We ran vdW-DF-cx on a neutral vacancy on the Pt sublattice (site 1 of 3) in IrPt3Ge4 in Pm (supercell of 32 atoms) and found that its electronic DOS in a window of about ±0.4 eV centered on the Fermi energy is 0.284 states/eV per atom.
When the (110) surface of NbCo2Cu in Fm-3m (6.1 Å film) is calculated with r2SCAN, the electronic DOS in a window of about ±0.2 eV centered on the Fermi energy is 0.929 states/eV per atom.
We ran OFR2 on HfZrAg in I4mm and found that its electronic DOS in a window of about ±0.2 eV centered on the Fermi energy is 0.480 states/eV per atom and its average Fermi velocity is 4.302 10⁵ m/s.
When the (100) surface of LiNbWO6 in P-421m (9.4 Å film) is calculated with optPBE-vdW, the E_vac − E_CBM is 4.87 eV.
We ran r2SCAN on LaScZn2 in P4/mmm and found that its ΔHf is -0.35 eV atom⁻¹.
When Sc3Au2Cu in P4/mmm is calculated with SevenNet-0 (machine-learned potential), the lowest zone-centre optic mode frequency (negative when imaginary) is 42.26 cm-1.
When PbSnSSe in Cm is calculated with HSE06, the calculated widest band gap in the vicinity of the Fermi level is 1.341 eV and the calculated ε(lowest unoccupied) − ε(highest occupied) is 1.341 eV.
We ran SOGGA11 on a neutral vacancy on the Hf sublattice in HfZrTiTe6 in P3m1 (36-site supercell, all Δμ = 0 relative to the elemental phases) (remark: doubtful: it includes the strain energy of another functional's geometry) and found that its defect formation energy is 5.67 eV.
We ran PBEsol on Zn3STeSe in Cc and found that its calculated E_gap is 1.30 eV.
We ran MACE-MPA-0+D3(BJ) (machine-learned potential) on La2Sc2N2O3 in Cm and found that its vt (polycrystal) is 2.857 km s⁻¹ and its Debye characteristic temperature from elastic data is 383.0 K.
We ran HSE06 on RbMgAgTe2 in I-4m2 and found that its calculated smallest direct gap is 2.332 eV.
When substitutional Br on the Se site (site 1 of 5) in a sheet of NbW4S5Se5 (1 in every 10 substituted) is calculated with HSE06 (remark: doubtful), the work function is 5.53 eV.
When Rb3K2CuAsP in R3m is calculated with r2SCAN, the compression modulus is 20 GPa.
We ran HSE06 on the (010) surface of SnTiO3 in P21/m (3.7 Å film) and found that its E_vac − E_CBM is 2.60 eV.
When K2Na2ThO4 in C2/m is calculated with MACE-MPA-0 (machine-learned potential), the ΔHf is -2.26 eV atom⁻¹.
We ran r2SCAN+rVV10+SOC on B substituting for C (site 3 of 3) in Hf3Zr2C3N2 in Cm (1 in 9) (remark: doubtful: it includes the strain energy of another functional's geometry) and found that its substitution energy is 1.19 eV.
We ran PBEsol on neutral antisite Nb on the Mo sublattice (site 1 of 6) in TiNbMo14 in Cmmm (supercell of 32 atoms) and found that its electronic DOS in a window of about ±0.4 eV centered on the Fermi energy is 0.555 states/eV per atom.
We ran PET-OMat-S (machine-learned potential) on substitutional Fe on the Ru site (next to 2 Al, 2 Rh, 4 Ru and 6 Ti) in Ti2Ru3RhAl2 in Pmm2 (1 in every 12 substituted) and found that its substitution energy is 0.70 eV.
When In3Ga3P2Sb4 in Cm is calculated with r2SCAN, the electronic DOS in a window of about ±0.4 eV centered on the Fermi energy is 0.083 states/eV per atom.
We ran r2SCAN on Sr12Si3GeO4 in Pm and found that its mean atomic volume is 25.8 Å³ per atom.
When FeRuAg2O8 in I-4 is calculated with r2SCAN, the ρ_calc is 5.678 g/cm³, the mean nearest-neighbour distance is 1.813 angstrom, the cell parameter a is 5.059 angstrom, the lattice parameter c is 11.44 angstrom and the mean bond length at the Fe site for 4-fold coordination is 1.662 angstrom.
We ran MS-PBEl on Ba2Mg4AgAuSi2 in Amm2 and found that its mean atomic volume is 25.1 Å³ per atom.
We ran HSE06 on the (110) surface of Ti4CN3 in P2/c (7.6 Å film) and found that its work function is 2.63 eV.
We ran SevenNet-l3i5+D3(BJ) (machine-learned potential) on CsTlF2 in C2/m and found that its mean atomic volume is 25.4 Å³ per atom.